When S at the O position (S_O) in Ga1 In1 O4 Zn1 [P2/m, No. 10] (ordered cation arrangement, at the O site with 1 Ga and 3 In nearest neighbours, mean distance 2.15 Å, net magnetization 1 μB in charge state +5 and 0 μB in charge state +4, metastable structure in charge state +4) is calculated with HSE (remark: it has rearranged away from the named sites; one charge is never the lowest (negative U); an unsure charge correction), the generalized coordinate change ΔQ, charge states +5/+4 is 2.96 amu^½ Å and the largest atomic displacement between the +5 and +4 charge states is 0.36 angstrom.
We ran r2SCAN+rVV10 on wurtzite GaN co-doped with Zn (12.5% of cation sites) and W (4.17% of cation sites) (zero stress, single Ga₄₀Zn₆W₂N₄₈ SQS, monodomain state) and found that its e33^clamped-ion is -0.89 C/m², its internal-strain contribution to the piezoelectric constant e33 is 1.68 C/m² and its elastic stiffness coefficient C33, clamped-ion contribution is 442 GPa.
When Ca1 Ga2 [P6₃/mmc, No. 194] (r2SCAN-relaxed structure) is calculated with GGA-PBEsol, the ballistic-limit conductance per cross-sectional area, current crossing the (0001) plane is 0.0883 ×10¹⁵ S/m², the ballistic-limit conductance per cross-sectional area, current crossing the (101̄0) plane is 0.147 ×10¹⁵ S/m², the ballistic-limit conductance per cross-sectional area, current crossing the (112̄0) plane is 0.149 ×10¹⁵ S/m² and the ballistic-limit conductance per cross-sectional area, current crossing the (101̄1) plane is 0.138 ×10¹⁵ S/m².
We ran r2SCAN-D4//ωB97X-D3(BJ) on the gas-phase dissociative electron attachment e⁻ + W(C2H4)(CO)4 → W(CO)4⁻ + C2H4 (remark: not checked against measurements) and found that its 0 K thermochemical threshold energy is -0.36 eV.
We ran rev-vdW-DF2//r2SCAN+rVV10 on the reaction [C2H3O2]* + MoCl5 → Cl* + [C2H3O2]MoCl4* at a full inhibitor layer of acetic acid (bound by AcOH + OH* → C2H3O2* + H2O; 5.7 per nm²), less one molecule per cell, on wurtzite CoO(0001) with 5.7 bridging OH per nm² (a model of native cobalt oxide) (A = 1.40 nm² per cell) (remark: not checked against measurements; from a constrained structure, not a true saddle; its electronic state is in doubt; this method nearly closes the oxide's gap) and found that its saddle-point energy relative to the isolated reactants is -0.38 eV and its activation barrier relative to the adsorbed state is 0.86 eV.
We ran PBE0-D3(BJ)//ωB97X-D3(BJ) on dissociative electron attachment to gas-phase TiCl₂(OH) yielding Cl⁻ and TiCl(OH) (remark: not checked against measurements) and found that its 0 K thermochemical threshold energy is 1.15 eV.
We ran HSE on P at the O position (P_O) in C-type Sc₂O₃ (remark: the host's gap may be too narrow; not checked against measurements) and found that its (+1/+3) thermodynamic transition level above the valence band edge is 2.74 eV, its (+1/+3) thermodynamic transition level below the conduction band edge is 2.98 eV, its (-1/+1) thermodynamic transition level above the valence band edge is 3.62 eV and its (-1/+1) thermodynamic transition level below the conduction band edge is 2.09 eV.
We ran HSE06 ΔSCF on r2SCAN+rVV10 geometries on a C atom (in C7H8OSi; bonded to 2 C and Si) of the adsorbed product of the step O-H* + O-SiPh(OMe)2* → (O)2SiPh(OMe)* + MeOH (earlier: SiPh(OMe)3 binds at O-H and loses OMe as MeOH) on amorphous SiO₂ with 4.1 OH groups/nm² (at a coverage of 0.69/nm²) (remark: its lab check passed, but had no case like this; one small patch, and a learned potential made the glass; the surface is metastable, as it has a lower form; the product may have lower forms) and found that its binding energy Eb of the carbon 1s level with respect to the vacuum level of the surface without adsorbates (calibrated to one measured line) is 290.03 eV.
When the gas-phase reaction Rh(cod)Cp → Rh(cyclo[CH2CH2CHCHCH2CHCHCH]) + CpH (cod: 1,5-cyclooctadiene) is calculated with rev-vdW-DF2//PBE0-D3(BJ) (remark: not checked against measurements; a ground state's spin is unsure), the heat of reaction, ΔH, at 298 K is 360.1 kJ mol⁻¹.
We ran rev-vdW-DF2 on SiH₄ on the bare Ta-terminated θ-TaN(0001) surface (coverage 1.12 × 10¹⁴ cm⁻², molecular state) (remark: the same calculation in r2SCAN+rVV10 missed its lab check; the surface is metastable, as it has a lower form; at best metastable, as a reacted form is lower in r2SCAN+rVV10) and found that its adsorption energy, negative when adsorption is favourable is -2.88 eV.
We ran ωB97M-V//ωB97X-D3(BJ) on gaseous MoCl(OtBu) (name: (tert-butoxo)chloromolybdenum) (remark: not checked against measurements) and found that its IE_ad is 7.16 eV.
We ran HSE on an O vacancy near the interface of SiO2 on Si3N4 (5.1 Å into the amorphous SiO2 from interface 1, at a site bonded to 2 Si, Fermi level at the VBM of amorphous Si3N4, against O2 molecules) (remark: one site in one model; not checked against measurements) and found that its E_f (q = 0) is 5.47 eV.
When dissociative electron ionisation of an isolated HfH₂ molecule into HfH⁺, atomic hydrogen and 2 outgoing electrons is calculated with r2SCAN-D4//ωB97X-D3(BJ) (remark: not checked against measurements), the 0 K thermochemical threshold energy is 9.76 eV.
When C [Fd3̄m, No. 227] (under [100] uniaxial compressive stress) is calculated with r²SCAN, the transverse strain perpendicular to the loading direction and to [010] at 12% compressive strain is 2.1 %, the transverse strain perpendicular to the loading direction and to [010] at 14% compressive strain is 2.7 %, the transverse strain perpendicular to the loading direction and to [010] at 16% compressive strain is 3.3 %, the transverse strain perpendicular to the loading direction and to [010] at 18% compressive strain is 4.2 %, the transverse strain perpendicular to the loading direction and to [010] at 20% compressive strain is 5.1 % and the transverse strain perpendicular to the loading direction and to [010] at 22% compressive strain is 6.1 %.
When a 5-atom Ru cluster on Ru(0001) (unreacted with the surface) is calculated with r2SCAN+rVV10 (remark: this method missed its lab check), the energy of the heaped or upright form less the flat-lying form is 1.53 eV.
We ran rev-vdW-DF2 on r2SCAN+rVV10 geometries on the reaction Si-F + HCl → Si-Cl + HF of one molecule with one Si-F bond in amorphous silicon oxyfluoride (SiOF) whose F atomic fraction is 7% (represented by Si₃₆F₈O₆₈) (averaged over 3 representative bonds) (remark: the same calculation in r2SCAN+rVV10 missed its lab check on reaction energies; the glass is a bond-switching model) and found that its reaction energy ΔE (from the isolated molecule and bare glass, byproduct released as gas, negative if favorable) is 0.58 eV.
We ran r2SCAN + Boltzmann transport on O adatom on Si-terminated CoSi₂(111) (fluorite structure), one per surface cell (slab cut with (Co) as the second layer, 0.77 Å beneath the top one, surface area per cell 147 Å²) (remark: this method missed its lab check on pure metals) and found that its diffuse scattering fraction 1 - p (0 for specular scattering) is 0.606, its excess resistivity × film thickness per surface, thick-film limit is 11.44 μΩ cm nm, its σd (diffuse scattering, per defect) is 42.9 Å² and its increase in ρt over the clean surface, normalized to 1 defect per nm² is 8.10 μΩ cm nm.
We ran ωB97M-V//r2SCAN+rVV10 on the reaction Ni* + WCl6(g) → [1 W in Ni's place, with 4 Cl adsorbed]* + NiCl2(g) at a top Ni atom (originally bonded to 5 O) on bare NiO(100) (1.38 nm² cell) (remark: not checked against measurements; another spin state is close in energy) and found that its conversion energy ΔE_conv is -2.61 eV.
We ran HSE06-D3//r2SCAN+rVV10 on Ti(NMe2)4 adsorbed on bare InP(110) (coverage 0.68 per nm², intact) (remark: the same calculation in r2SCAN+rVV10 missed its lab check) and found that its adsorption energy, negative when adsorption is favourable is -1.76 eV.
We ran r2SCAN+rVV10 on the reaction Si-H* + SiMe3(OMe) → Si-SiMe3* + MeOH (ligand exchange on a hydrogen-ended surface) on Si(100)-(2×1), with one H on each dimer atom (1.18 nm² cell) (remark: not checked against measurements) and found that its Ea from the adsorbed state is 1.98 eV, its energy of the transition state above the separated reactants is 1.64 eV, its reverse barrier height with respect to the products in their adsorbed state is 1.25 eV and its overall barrier height, largest energy difference between any state and a later, higher one, counting desorption is 1.98 eV.
When a neutral Al atom interacting with a neutral Mn atom in vacuum (lowest-energy spin-unrestricted solution found) is calculated with scalar-relativistic r2SCAN, the number of unpaired electrons (nα − nβ) at r = 1.1 Å is 2, the number of unpaired electrons (nα − nβ) at r = 1.2 Å is 4, the number of unpaired electrons (nα − nβ) at r = 1.3 Å is 4, the number of unpaired electrons (nα − nβ) at r = 1.4 Å is 4 and the number of unpaired electrons (nα − nβ) at r = 1.5 Å is 4.
We ran ωB97M-V//ωB97X-D3(BJ) on the breakup of the free negative ion BHFCl⁻ into BHF and Cl⁻ fragments (remark: not checked against measurements; the ion is at best metastable) and found that its 0 K dissociation energy is 1.47 eV.
When the C–H complex (C_Si–Hᵢ) in beta-Si₃N₄ (total magnetic moment 1 μB for q = 0 and 0 μB for q = -1, metastable configuration at q = -1) is calculated with HSE (remark: one charge is never the lowest (negative U); it has rearranged away from the named sites; from an extrapolated curve; such barriers missed their lab check, and real ones can be far lower), the hole capture barrier Eb (classical, CCD, initial charge state q = -1) is 1.05 eV.
When an interstitial W atom (Wᵢ) in zircon-type HfSiO₄ (ground-state configuration along the migration path) is calculated with GGA-PBEsol (remark: the supercell may bias an open shell's anisotropy; not checked against measurements), the lowest principal value of the force dipole tensor at defect charge q = +2, Fermi level at the top of the valence band (positive when it dilates the crystal) is 12.7 eV, the middle of the three eigenvalues of the elastic dipole P, charge state q = +2, Fermi level pinned at the VBM, P > 0 for expansion is 12.9 eV and the P_max(q = +2, EF = E_VBM), largest eigenvalue of the elastic dipole tensor (positive = expansion) is 25.7 eV.
When Mo1 Si2 [I4/mmm, No. 139] (C11b crystal, pulled along [100], hydrostatic confining pressure held at 4 GPa, other stresses relaxed, stress and strain exclude the hydrostatic preload) is calculated with GGA-PBEsol, the σ_true (tension, ε = 1%) is 3.80 GPa, the σ_true (tension, ε = 2.5%) is 9.22 GPa, the σ_true (tension, ε = 5%) is 17.5 GPa, the σ_true (tension, ε = 7.5%) is 24.6 GPa, the σ_true (tension, ε = 10%) is 30.6 GPa and the σ_true (tension, ε = 12.5%) is 35.6 GPa.
When an ordered monolayer of the amine C18H39N (R-NH2 → RNH2*, R = octadecyl) on unmodified TiN (100) surface (grafting density 4.48 molecules/nm², 2 per simulation cell) is calculated with rev-vdW-DF2 (remark: this kind of calculation missed its lab check; such tilts were far too large), the average tail tilt angle from the surface normal is 37.5 degrees.
When Mo((CH3)3CN)2(NH) adsorbed on Mo/N-terminated β-Mo2N(001) is calculated with RPBE//rev-vdW-DF2 (remark: the same calculation in rev-vdW-DF2 missed its lab check), the reaction energy to form it from solid molybdenum and gaseous CH₄, NH₃ and H₂ is 7.00 eV.
We ran harmonic transition-state theory on rev-vdW-DF2 on dissociation of adsorbed Si₂H₆ into SiH₃SiH₂* and H* on Si-terminated t-WSi₂(112) (tetragonal) (remark: this method missed its lab check on barriers) and found that its decadic logarithm of the forward rate coefficient in s⁻¹ at 200 °C is 9.7, its decadic logarithm of the forward rate coefficient in s⁻¹ at 300 °C is 10.0, its decadic logarithm of the forward rate coefficient in s⁻¹ at 400 °C is 10.3, its log10 of the reverse rate constant in s⁻¹ at 300 °C, per site at unit coverages is -0.1 and its log10 of the reactive sticking probability at 300 °C is -1.9.
We ran r2SCAN+rVV10 on monoclinic (P21/c) ZrO2 with Si on 6.25% of the cation sites (clamped to the polar phase's (001) plane at 0% biaxial strain, in its own lowest orientation, one quasi-random Zr30Si2O64 cell) (remark: not checked against measurements) and found that its shortest axis of the pseudocubic unit cell is 5.049 angstrom, its intermediate-length cell edge in the pseudocubic setting is 5.306 angstrom and its largest pseudocubic lattice parameter is 5.374 angstrom.
We ran HSE06 on r2SCAN geometries on an O atom (bonded to 3 Ga; to 2 Ga without the defect; 3.29 Å from the defect) at an O vacancy (charge +2; the missing O was bonded to 2 In and 2 Ga; nearest metals In at 2.1 Å, Ga at 2.4 Å, Ga at 2.5 Å, In at 2.5 Å and Ga at 3.6 Å) in amorphous In-Ga oxide (In:Ga = 1:2) (remark: such values missed their lab check; a learned potential made the glass) and found that its oxygen-17 quadrupolar coupling C_Q is 5.46 MHz.
When an O atom (bonded to 1 In, 1 Ga and 1 Zn; 3.92 Å from the defect) at interstitial H (charge +1; as a hydroxyl; nearest metals Zn at 2.5 Å, In at 2.5 Å, In at 2.6 Å, Ga at 2.7 Å and In at 3.1 Å) in a-In–Ga–Zn–O with cation ratio In:Ga:Zn = 2:1:1 is calculated with r²SCAN (remark: not checked against measurements; a learned potential made the glass; without the cell's charged background, about 0.2 eV higher per unit of positive charge; with the core hole its sign may differ), the O 1s binding energy shift without final-state effects, relative to the O average in the defect-free film is -0.34 eV and the ΔEB(O 1s, initial state) with respect to the same site in the defect-free cell is 0.10 eV.
We ran r²SCAN on interstitial H in RuO2 [P42/mnm] (most stable site, H next to 1 O) (remark: run without spin, though r2SCAN would give the crystal moments) and found that its closest H-O contact is 0.99 angstrom and its H offset from the nearest ideal O position is 1.22 angstrom.